Ge dangling bond back-bonded to three Ge atoms near the GeO2/Ge(001) interface, 0.9 Å into the Ge from interface 1, total charge 0, reaction: Ge• + HF → Ge-F + H by DFT-r2SCAN (remark: one path at one site in one model; may include a change elsewhere in the stack; the end is hardly a minimum; not checked against measurements) => reaction energy (final less initial state) 1.83 eV
N dangling bond with three Ga back bonds close to the interface of Al2O3 on (0001) GaN, 1.0 Å into the GaN from interface 2, the N face, (000-1), of GaN against Al2O3, total charge +1, reaction: among the atoms of N-H + H on an anion, a step that breaks N-H, O-H, Al-O, Al-O and Al-O and forms N-H, O-Al and O-H by DFT-HSE06 (remark: one path at one site in one model; the reactants have a lower arrangement; not checked against measurements) => reaction energy (final less initial state) -0.64 eV
an O vacancy near the interface of HfO2/SiO2 on Si0.75Ge0.25(001) strained to Si, 1.2 Å into the amorphous SiO2 from interface 1, the upper (001) face of Si0.75Ge0.25 against SiO2, total charge +1, reaction: among the atoms of Si-H-Si, a step that breaks Si-H and forms O-H by DFT-HSE06 (remark: one path at one site in one model; the products have a lower arrangement; not checked against measurements) => reaction energy (final less initial state) 1.60 eV
Ga dangling bond with two As and one O back-bond near the Al2O3/Ga-terminated GaAs(001) interface, 0.8 Å into the GaAs from interface 1, the upper cation-terminated (001) face of GaAs against Al2O3, total charge 0, reaction: Ga-H + HF → Ga-F + H2 by DFT-HSE06 (remark: one path at one site in one model; the start was held apart, and is no minimum; the products have a lower arrangement; not checked against measurements) => reaction energy (final less initial state) -1.22 eV